Simulation summary

HSE06 gives the point defect La(Zr) in AlB2-type ZrB2 (1 in 8) a substitution energy of 4.29 eV.
v2-sregTM gives the (001) facet of rock salt SrPo (6.8 Å film) a valence band maximum below the vacuum level of 4.70 eV.
PBEsol gives TaCdZnN3 (C2/m, #12) an ω_max(Γ) of the simulation cell of 673.9 cm^-1.
HISS predicts that CdLi2Ag2Au4 (C2/m, #12) has a near-Fermi-level density of states (DOS, window half-width ≈ 0.4 eV) of 0.224 states/eV per atom and an energy relative to the composition-weighted average of Au4Ag2Li3 and Au4Ag2Cd3 in their C2/m forms of -10.41 meV atom⁻¹.
OFR2 predicts that the neutral point defect Nb(Pt) (next to 12 Pt) in Pt7Nb (C2/m, #12) (32-atom cell, Pt-rich) (remark: doubtful: it includes the strain energy of another functional's geometry) has a formation enthalpy of 0.74 eV.
HSE06 gives the (010) surface of FeIr3Zn2 (Cmmm) (12.7 Å film) a net spin moment of 0.76 μ_B/atom.
r2SCAN+SOC gives the point defect Pd(Ag) in InAgZr2 (P4/mmm, #123) (1 in 8) (remark: doubtful: it includes the strain energy of another functional's geometry) a substitution energy of -1.11 eV.
optB88-vdW gives the point defect Cd(Al) in AlGa3Ca (I4mm, #107) (1 in 9) (remark: doubtful: it includes the strain energy of another functional's geometry) a substitution energy of 0.31 eV.
PBEsol predicts that ZnCoBa2N (P4/mmm, #123) has a near-Fermi-level density of states (DOS, window half-width ≈ 0.4 eV) of 0.613 states/eV per atom.
PBEsol+DMFT predicts that In3VMg2S8 (R-3m, #166) has a max. long-lived d moment (PM state) of 2.094 Bohr magnetons and a largest instantaneous d-electron local moment of 2.397 Bohr magnetons.
HSE06 predicts that the (100) facet of TaSnO3 (C2, #5) (10.3 Å film) has a valence band maximum below the vacuum level of 5.97 eV.
HISS+SOC gives the (110) facet of Pt3Rb2S4 (Fmmm, #69) (11.0 Å film) a calculated E_gap of 0.00 eV.
OFR2 gives ScTi3As2 (I4mm) a near-Fermi-level density of states (DOS, window half-width ≈ 0.4 eV) of 0.833 states/eV per atom.
MACE-MPA-0 (machine-learned potential) predicts that the neutral point defect v(Te) (5-fold site) in CeTe2 (P4/nmm, #129) (24-atom cell, Ce-rich) has a formation enthalpy of 1.05 eV.
PBEsol predicts that the (100) surface of Rh2CoSn (I4/mmm) (6.0 Å film) has a WF of 4.67 eV.
MVS gives the point defect Bi(Si) (site 1 of 3) in breyite (CaSiO3) (1 in 6) a total spin magnetic moment of the cell of 1 Bohr magnetons and a highest spin magnetic moment among all atomic sites of 0.239 Bohr magnetons.
r2SCAN gives the (100) facet of IrZrBa (P4/nmm, #129) (7.0 Å film) a surface energy of 1.10 J m-2.
PBEsol predicts that the neutral point defect Mo(Zr) (site 2 of 2) in MoNb2Zr3N6 (P-6m2, #187) (48-atom cell) has a near-Fermi-level density of states (DOS, window half-width ≈ 0.4 eV) of 0.407 states/eV per atom.
PET-MAD-S 1.6 (machine-learned potential) gives the (101) facet of InCa4Sb (P4/mmm, #123) (8.6 Å film) a surface energy of 0.53 J m-2.
PET-OMat-S (machine-learned potential) predicts that the point defect Al(Pt) (site 3 of 4) in AuPt9Fe2 (P4/mmm, #123) (1 in 36) has a substitution energy of -2.07 eV.
HSE12s+SOC gives the (11-20) facet of TlLaSeTe (R3m, #160) (8.9 Å film) (remark: doubtful: it includes the strain energy of another functional's geometry) a surface energy of 0.47 J m-2.
mBEEF predicts that Co2NbMg (P4/mmm, #123) has a calculated E_gap of 0.00 eV.
HSE06+D3 gives W3SeS4Te (Cm) an average distance from S to its 3 nearest neighbors of 2.392 angstrom and an average distance from Se to its 3 nearest neighbors of 2.522 angstrom.
r2SCAN+rVV10 gives a neutral Mg vacancy in MgRh2NiN (P4/mmm) (30-atom cell) a near-Fermi-level density of states (DOS, window half-width ≈ 0.4 eV) of 0.713 states/eV per atom.
DD-r2SCANH gives Pb7Se2Te5 (P-1) a calculated maximum gap around the Fermi energy of 1.094 eV and a calculated energy of the lowest unoccupied state relative to the highest occupied state of 1.094 eV.
PBEsol predicts that a neutral Cd-on-Te antisite (site 4 of 6) in Cd4SeTe3 (Pm) (32-atom cell, from the pure elements) has a formation enthalpy of 2.59 eV.
HSE03 gives the neutral point defect Ni(Cu) (next to 8 Cu and 2 Ni) in Cu11NiLa (P-1, #2) (26-atom cell) a near-Fermi-level density of states (DOS, window half-width ≈ 0.4 eV) of 0.308 states/eV per atom.
r2SCAN predicts that Se substituting for O (site 1 of 2) in Ca2ZrPbO6 (R3) (1 in 24) has a calculated maximum gap around the Fermi energy of 1.776 eV and a calculated energy of the lowest unoccupied state relative to the highest occupied state of 1.776 eV.
HSE12s gives the (11-20) facet of CuAg3Co2 (P3m1, #156) (8.1 Å film) (remark: doubtful: the cells may be in different spin or electronic states, so their differences needn't come from the stated change) a net spin moment of 0.74 μ_B/atom.
PET-OMat-S (machine-learned potential) gives the neutral point defect v(Se) (site 1 of 3) in Ga2ZnSSe3 (P1, #1) (35-atom cell, from the pure elements) a formation enthalpy of 2.36 eV.
vdW-DF3-opt1 gives the (10-10) facet of AlCu3La2 (P6_3/mmc, #194) (4.8 Å film) a near-Fermi-level density of states (DOS, window half-width ≈ 0.2 eV) of 1.119 states/eV per atom.
HSE06+D3(BJ) predicts that a 2D slab of HgCa2Br6 (C2/m, #12) (2 layers) has a calculated minimum direct band gap of 3.287 eV and a hole eff. mass (directional harmonic avg.) of 0.883 m₀.